First-principles data

Calculations on HfKF₅ (space group No. 62) with r²SCAN yield a mean atomic volume of 16.3 Å³/atom.
Calculations on NbKCl₆ (space group No. 148) with G0W0 with spin-orbit coupling yield a calculated E_g of 4.41 eV.
With r²SCAN, we obtain for YTe₂ (space group No. 129) a flat-surface solar absorptance of 53 %, a −ε_1/ε_2 at 633 nm of 0.00 and a 633 nm reflectivity of 28 %.
Calculations on Rh₂BaGe₄S₆ (space group No. 61) with HSE06 yield a calculated minimum direct band gap of 2.06 eV.